Calculated properties

We ran DFT-PBE on intermetallic PtPdAuIn in Pmm2, orthorhombic and found that its transverse sound velocity vt of the polycrystalline aggregate is 1.637 km s⁻¹ and its θD^el is 213.1 K.
We ran DFT-PBE on intermetallic IrPtAl3 in P3m1, trigonal and found that its cell parameter a is 4.204 Å, its c lattice constant is 5.243 Å, its density ρ is 9.687 g/cm³, its mean nearest-neighbour distance is 2.517 Å and its shortest nearest-neighbor distance is 2.510 Å.
When Sb_Si in SiSn in Pmma, orthorhombic (6.25% Sb substitution) is calculated with DFT-PBEsol, the cell parameter a is 4.250 Å, the lattice parameter b is 4.259 Å, the c lattice constant is 6.012 Å, the average distance from the dopant site to its 4 nearest neighbors is 2.763 Å and the atomic volume change ΔΩ/Ω0 is 2.051 %.
When the (001) facet of silver copper fluoride (AgCuF4) in P2_1/c, monoclinic (11.4 Å thick layer) is calculated with PET-MAD-S 1.6 (machine-learned potential), the surface energy σ is 0.22 J m⁻².
We ran HSEsol on yavapaiite-type BaSnP2O8 and found that its computed largest gap near EF is 5.862 eV and its computed energy separation between the highest filled and lowest empty states is 5.862 eV. In the lab, it shows an optical gap of 3.65 eV (UV absorption edge, UV-Vis absorption).
We ran PBEsol+D3(BJ) on MgCdGa4O8 in F-43m and found that its computed bandgap is 2.23 eV.
We ran DFT-PBEsol on tungsten molybdenum nitride (WMo3N4) in P-3m1, trigonal (remark: doubtful: the average over energy may be far from the value at the Fermi level itself, and can even change the other way) and found that its near-Fermi-level density of states (DOS, window half-width ≈ 0.4 eV) is 0.410 states/eV per atom.
When the (11-20) ZnLa2P2Te surface in P-6m2, hexagonal (9.2 Å thick layer) is calculated with RPBE (remark: doubtful: it includes the strain energy of another functional's geometry), the surface energy σ is 0.54 J m⁻².
We ran PET-OMat-S (machine-learned potential) on intermetallic CaLa3In4 in I4mm, tetragonal and found that its transverse sound velocity vt of the polycrystalline aggregate is 1.890 km s⁻¹ and its θD^el is 200.8 K.
We ran SevenNet-l3i5 (machine-learned potential) on yttrium indium aluminum oxide (YInAl2O6) in R32, rhombohedral (remark: doubtful: the cell and its end members may not have kept one structure) and found that its mixing energy relative to YAlO3 and InAlO3 in the R-3c structure is 9.270 meV atom⁻¹.
We ran HSE06@PBE on the (11-20) HfSiC2 surface in R3m, rhombohedral (8.2 Å thick layer) and found that its computed Eg (direct) is 1.599 eV.
We ran DFT-r2SCAN on the (110) intermetallic LaTh3Zn2 surface in Fmm2, orthorhombic (4.8 Å thick layer) and found that its surface energy σ is 1.05 J m⁻².
We ran DFT-PBEsol on the (0001) surface of β-Ge3N4 in P63/m (6.2 Å film) and found that its ionization potential (IP) is 6.26 eV.
We ran revPBE on a (0001) thin film of Zr (~8 Å thick, outermost Zr replaced by Nb) and found that its near-Fermi-level density of states (DOS, window half-width ≈ 0.2 eV) is 1.539 states/eV per atom.
We ran DFT-PBEsol on intermetallic CuIn4 in Ccce, orthorhombic (remark: without LO-TO splitting) and found that its maximum zone-center phonon frequency (no LO-TO splitting) is 173 cm^-1.
We ran DFT-r2SCAN on the (100) facet of titanium molybdenum nitride (TiMoN) in Imma, orthorhombic (4.1 Å thick layer) and found that its surface energy σ is 2.10 J m⁻².
We ran SCAN on BaCa2NSb in P4/mmm, tetragonal and found that its E_form is -1.07 eV atom⁻¹.
When the (100) facet of bismuth tantalum telluride (BiTaTe4) in Pmn2_1, orthorhombic (3.9 Å thick layer) is calculated with DFT-PBEsol, the surface energy σ is 0.22 J m⁻².
We ran HSE06@PBE on a sheet of PTeAsSe2 in Cm (2 layers) (remark: doubtful) and found that its electron affinity is 4.18 eV.
When a 2D form of NbSSe is calculated with PW91 (remark: doubtful), the vacuum work function is 5.91 eV.
We ran HSE06@PBE on Zn6S5Se in P3m1, trigonal and found that its computed largest gap near EF is 2.739 eV and its computed energy separation between the highest filled and lowest empty states is 2.739 eV.
When TiNbO4 in I-4m2 is calculated with DFT-PBEsol, the E_form is -2.88 eV atom⁻¹.
We ran PBE+rVV10L+U on Si_Al (site 2 of 4) in Al4Se3S in P3m1, trigonal (1-in-16 replacement) (remark: doubtful) and found that its total magnetic moment per cell is 0.102 Bohr magnetons and its highest spin moment of any atom is 0.003 Bohr magnetons.
We ran DFT-PBE on intermetallic PtAu in P4/mmm, tetragonal and found that its mixing enthalpy (reference states: Au and Pt, both in space group Fm-3m) is 78.31 meV atom⁻¹.